Calculated properties

Within DFT (r2SCAN), Sc<sub>4</sub>AgZn<sub>3</sub> (space group R-3m) is found to have an interband ε2 (3 eV) of 10 and an interband ε2 (5 eV) of 6.9. Pd3Pb2Te2 (space group Pmmn) was studied in DFT (r2SCAN), where its interband ε2 (0.5 eV) equals 44, its interband ε2 (0.75 eV) equals 30, its interband ε2 (1 eV) equals 27, its interband ε2 (1.25 eV) equals 16, its interband ε2 (1.5 eV) equals 17 and its interband ε2 (2 eV) equals 17. MgNbIr<sub>2</sub> (space group I4/mmm) was studied in DFT (r2SCAN), where its interband ε2 (0.5 eV) equals 21, its interband ε2 (0.75 eV) equals 12, its interband ε2 (1 eV) equals 14, its interband ε2 (1.25 eV) equals 17, its interband ε2 (1.5 eV) equals 18 and its interband ε2 (2 eV) equals 24. BiP5 (space group P21/m) was studied in DFT (r2SCAN), where its interband ε2 (0.5 eV) equals 4.0, its interband ε2 (0.75 eV) equals 4.9, its interband ε2 (1 eV) equals 6.6, its interband ε2 (1.25 eV) equals 9.3, its interband ε2 (1.5 eV) equals 11 and its interband ε2 (2 eV) equals 21. Within DFT (r2SCAN), Ti<sub>6</sub>CP<sub>2</sub> (space group P-62m) is found to have an interband ε2 (0.5 eV) of 48, an interband ε2 (0.75 eV) of 49, an interband ε2 (1 eV) of 37, an interband ε2 (1.25 eV) of 41, an interband ε2 (1.5 eV) of 36 and an interband ε2 (2 eV) of 30. Within DFT (r2SCAN), Ba<sub>3</sub>In<sub>8</sub>Ge<sub>3</sub> (space group Immm) is found to have an interband ε2 (3 eV) of 12 and an interband ε2 (5 eV) of 4.3. YCo<sub>2</sub>Al<sub>5</sub> (space group Immm) was studied in DFT (r2SCAN), where its interband ε2 (3 eV) equals 16 and its interband ε2 (5 eV) equals 9.7. Within DFT (r2SCAN), Sr2Au6ZnGe (space group C2/m) is found to have an interband ε2 (0.5 eV) of 77, an interband ε2 (0.75 eV) of 52, an interband ε2 (1 eV) of 41, an interband ε2 (1.25 eV) of 33, an interband ε2 (1.5 eV) of 24 and an interband ε2 (2 eV) of 13.